Simulation summary

Crystal, Space group, Functional, Remark, Enthalpy of mixing ΔH_mix from the Fm3̄m end members SrO and PbO [meV atom⁻¹]
cubic Sr₃PbO₄, Pm3̄m, RPA@r2SCAN, doubtful: the cell and its end members may not have kept one structure, -30.95
SrPb3O4, Pm-3m, DFT-HSE06, doubtful: it includes the strain energy of another functional's geometry, -33.11